DFT results

Task: estimate the PBEsol result for orthorhombic Ga2InPSb2 [Imm2] (+0.8% uniaxial strain along [100]).
Answer: longest In bond length in the first coordination shell 2.774 angstrom and mean lateral strain ε_lat -0.199 %

Q: What does PBEsol give for orthorhombic AlIn4Sb5 [Imm2] (at 2 GPa)?
A: The longest In bond length in the first coordination shell is 2.791 angstrom and the volume strain ε_V is -4.065 %.

Task: estimate the r2SCAN result for orthorhombic InN6Sc4Y [Amm2] (+2.4% biaxial strain in the (001) plane).
Answer: longest In bond length in the first coordination shell 2.365 angstrom and perpendicular strain ε_⊥ along the (001) normal -2.862 %

Task: estimate the PBE result for monoclinic Ag5In3O4 [C2/m] (at 2 GPa).
Answer: longest In bond length in the first coordination shell 2.356 angstrom and volume strain ε_V -4.099 %

Q: What does PBEsol give for In2Ga3Al3N8 [Pm] (+0.5% biaxial strain in the (100) plane)?
A: The longest In bond length in the first coordination shell is 2.158 angstrom and the perpendicular strain ε_⊥ along the (100) normal is -0.421 %.

Q: What does PBEsol give for monoclinic AlGa6InN8 [Pm] (-1% biaxial strain in the (010) plane)?
A: The longest In bond length in the first coordination shell is 2.127 angstrom and the perpendicular strain ε_⊥ along the (010) normal is 0.710 %.

Task: estimate the PBEsol result for In2GaAlO6 [Cm] (+3% biaxial strain in the (001) plane).
Answer: longest In bond length in the first coordination shell 2.252 angstrom and perpendicular strain ε_⊥ along the (001) normal -2.441 %

Q: What does r2SCAN give for monoclinic As2GaIn3Sb2 [Cm] (+2.4% biaxial strain in the (010) plane)?
A: The longest In bond length in the first coordination shell is 2.896 angstrom and the perpendicular strain ε_⊥ along the (010) normal is -1.379 %.